First-principles data

Te1 Zn1 (space group P6_3mc) / WC / calculated lowest direct band-gap energy E_dir: 1.115 eV; vs lab value: Te1 Zn1 (F-43m): band gap = 2.28 eV (298 K)
Al3 As2 N1 (space group I-4m2) / DFT-r2SCAN / calculated lowest direct band-gap energy E_dir: 0.675 eV
Al4 As4 S1 Zn1 (space group R3m), +1.6% isotropic strain within the (0001) plane / DFT-HSE06 / calculated lowest direct band-gap energy E_dir: 2.271 eV
GaAl3P2Sb2 (space group P-4m2) / RS-DDH / calculated lowest direct band-gap energy E_dir: 1.392 eV
S5 Se1 Sr6 (space group C2/m) / DFT (LDA) / calculated lowest direct band-gap energy E_dir: 2.695 eV
Au1 Cs2 H6 Sc1 (space group Cm) / rMS-RPBEl / calculated lowest direct band-gap energy E_dir: 2.549 eV
Lu1 Na1 O2 (space group P6_3/mmc) / B3LYP / calculated lowest direct band-gap energy E_dir: 5.713 eV
Fr2LuAgBr6 (space group Fm-3m) / B1WC / calculated lowest direct band-gap energy E_dir: 4.425 eV
Cu2 O1 (space group Pn-3m) / DFT-HSE06 / calculated lowest direct band-gap energy E_dir: 1.964 eV; vs lab value: band gap = 2.0 eV (bulk)
N2 W1 (space group Fd-3m), +3.6% isotropic strain within the (001) plane / DFT (LDA) / calculated lowest direct band-gap energy E_dir: 0.527 eV
Al2 Cd1 Te4 (space group P-42m), with the lattice vectors of ZnAl2Te4 / DFT (LDA) / calculated lowest direct band-gap energy E_dir: 1.265 eV
Cu2 Hg1 In2 S2 Se3 (space group Cm) / HISS / calculated lowest direct band-gap energy E_dir: 1.195 eV
Hg4 Pb1 Se4 Te1 (space group I-4m2), with the lattice vectors of CdHg4Se4Te / evGW0@r²SCAN / calculated lowest direct band-gap energy E_dir: 0.411 eV
As2 Mg2 Zn1 (space group P3m1), -2.25% (0001) biaxial strain, out-of-plane dimension fixed / SCAN / calculated lowest direct band-gap energy E_dir: 1.326 eV
Cl3 Cs2 F1 H2 (space group Fmm2) / GW (G0W0 from r²SCAN) / calculated lowest direct band-gap energy E_dir: 7.792 eV
Mo1 N2 Zn1 (space group P6_3/mmc), +1% isotropic strain within the (0001) plane / DFT-r2SCAN / calculated lowest direct band-gap energy E_dir: 1.709 eV